DFT (r2SCAN) predicts that orthorhombic Mg₈Au₃Bi₂ [Cmmm] has a CIELAB lightness L* of 77, an a* coordinate in CIELAB color space of 5, a CIELAB b* (+ yellow, − blue) of -2 and a CIELAB chroma of 5. DFT (r2SCAN) gives hexagonal HfAlB₄ [P6/mmm] a CIELAB lightness L* of 71, an a* coordinate in CIELAB color space of 3, a CIELAB b* (+ yellow, − blue) of 3 and a CIELAB chroma of 4. DFT (r2SCAN) gives rhombohedral Zr₄CuC₂N [R3̄m] a CIELAB lightness L* of 76, an a* coordinate in CIELAB color space of -6, a CIELAB b* (+ yellow, − blue) of 6 and a CIELAB chroma of 8. DFT (r2SCAN) gives La3PtN [Pnma] a CIELAB lightness L* of 73, an a* coordinate in CIELAB color space of -2, a CIELAB b* (+ yellow, − blue) of 20 and a CIELAB chroma of 20. DFT (r2SCAN) predicts that tetragonal ScMnPt₆ [P4/mmm] has a CIELAB lightness L* of 81, an a* coordinate in CIELAB color space of -1, a CIELAB b* (+ yellow, − blue) of -4 and a CIELAB chroma of 4. DFT (r2SCAN) gives orthorhombic IrCuB [Fdd2] a CIELAB lightness L* of 75, an a* coordinate in CIELAB color space of 1, a CIELAB b* (+ yellow, − blue) of 1 and a CIELAB chroma of 1. DFT (r2SCAN) gives Ca2PtAu [P21/m] a CIELAB lightness L* of 74, an a* coordinate in CIELAB color space of -4, a CIELAB b* (+ yellow, − blue) of 5 and a CIELAB chroma of 6. DFT (r2SCAN) gives rhombohedral Ni₂S₃ (dinickel trisulfide) [R3̄c] a CIELAB lightness L* of 79, an a* coordinate in CIELAB color space of -2, a CIELAB b* (+ yellow, − blue) of 0.00 and a CIELAB chroma of 2. DFT (r2SCAN) predicts that rhombohedral Ba₃Pd₇Pt₂ [R3̄m] has a CIELAB lightness L* of 78, an a* coordinate in CIELAB color space of -2, a CIELAB b* (+ yellow, − blue) of 3 and a CIELAB chroma of 4. DFT (r2SCAN) predicts that tetragonal Sc₃MgAl₁₂ [P4/mmm] has a CIELAB lightness L* of 86, an a* coordinate in CIELAB color space of -3, a CIELAB b* (+ yellow, − blue) of 1 and a CIELAB chroma of 3. DFT (r2SCAN) predicts that tetragonal MnFeIr₆ [P4/mmm] has a CIELAB lightness L* of 87, an a* coordinate in CIELAB color space of 0.00, a CIELAB b* (+ yellow, − blue) of -1 and a CIELAB chroma of 1. DFT (r2SCAN) predicts that Sr2PdZn6 [P-3m1] has a CIELAB lightness L* of 89, an a* coordinate in CIELAB color space of -2, a CIELAB b* (+ yellow, − blue) of 6 and a CIELAB chroma of 7. DFT (r2SCAN) gives tetragonal BaAgAu₂In [I4̄m2] a CIELAB lightness L* of 84, an a* coordinate in CIELAB color space of 1, a CIELAB b* (+ yellow, − blue) of 9 and a CIELAB chroma of 9. r2SCAN+rVV10 gives La6SnP2Te3 [C2/m] a CIELAB lightness L* of 60, an a* coordinate in CIELAB color space of -4, a CIELAB b* (+ yellow, − blue) of -6 and a CIELAB chroma of 7. DFT (r2SCAN) predicts that tetragonal Ca₃AuIn₂ [P4/mmm] has a CIELAB lightness L* of 80, an a* coordinate in CIELAB color space of 7, a CIELAB b* (+ yellow, − blue) of 7 and a CIELAB chroma of 10. DFT (r2SCAN) gives cubic MnNiRuAl [F4̄3m] a CIELAB lightness L* of 79, an a* coordinate in CIELAB color space of 3, a CIELAB b* (+ yellow, − blue) of 7 and a CIELAB chroma of 7.